{"formula": "WGe2", "sg": "Fddd", "xc": "LDA", "density of states within about 0.2 eV of the Fermi level [states/eV per atom]": 0.462}
{"formula": "K2Y2SeS3", "sg": "Cm", "xc": "r²SCAN", "mean electronic relative permittivity": 4.492, "long-wavelength refractive index (mean over directions)": 2.119}
{"formula": "ScTiMn4", "sg": "F-43m, No. 216", "xc": "PBEsol+SOC", "remark": "doubtful", "density of states within about 0.2 eV of the Fermi level [states/eV per atom]": 1.379, "largest spin moment on one atom [μB]": 1.327, "largest orbital moment on one atom, in size [μB]": 0.012}
{"formula": "PbSiO3", "sg": "Pm-3m, No. 221", "case": "-4.5% biaxial strain in the (001) plane, other dimensions held", "xc": "PBEsol", "energy relative to the unstrained cell [meV/atom]": 72.70, "mean in-plane stress, positive in tension [GPa]": -28.81}
{"formula": "ordered Mg0.75Hg0.25S", "sg": "P-43m, No. 215", "case": "+3% biaxial strain in the (110) plane", "xc": "vdW-DF-cx", "energy relative to the unstrained cell [meV/atom]": 11.81, "mean in-plane stress, positive in tension [GPa]": 2.658}
{"formula": "CaZr2TeO8", "sg": "Cmmm", "xc": "HSEsol", "lowest optical phonon at the zone centre (negative if imaginary) [cm⁻¹]": 106.3}
{"formula": "Mg2ZrO4", "sg": "C2/m", "xc": "r²SCAN", "electron effective mass [electron masses]": 0.83}
{"formula": "Sn2TiO4", "sg": "P-3m1", "xc": "MACE-MPA-0 (machine-learned potential)", "lowest optical phonon at the zone centre (negative if imaginary) [cm⁻¹]": -182.4}
{"formula": "L12 TiPd3", "xc": "HSE06", "density of states within about 0.4 eV of the Fermi level [states/eV per atom]": 0.545}
{"formula": "Ag2CuAl3", "sg": "P-3m1, No. 164", "xc": "HSE06", "volume [Å³ per atom]": 15.6}
{"formula": "YAgO", "sg": "P4/nmm", "case": "on the lattice of LaAgO", "xc": "SevenNet-l3i5 (machine-learned potential)", "remark": "without LO-TO splitting", "highest zone-center phonon [cm⁻¹]": 400}
{"formula": "Pt3Cd", "sg": "Pm-3m", "xc": "HISS+SOC", "calculated band gap [eV]": 0.00}
{"formula": "BaPtAs2", "sg": "P2/m, No. 10", "xc": "HSE06", "remark": "without LO-TO splitting", "highest zone-center phonon [cm⁻¹]": 228}
{"formula": "Ga2Al4AsSb5", "sg": "P3m1, No. 156", "xc": "mBEEF", "hole mass (harmonic mean over directions) [m_e]": 0.146}
{"formula": "WMo5N3", "sg": "P3m1, No. 156", "xc": "optB88-vdW", "remark": "doubtful: it includes the strain energy of another functional's geometry", "formation energy [eV per atom]": -0.35}
{"formula": "PtN2O2", "sg": "R-3m, No. 166", "case": "+1.5% biaxial strain in the (0001) plane", "xc": "HSE06+D3", "remark": "doubtful: two programs disagree under rev-vdW-DF2", "lattice constant c [Å]": 24.23}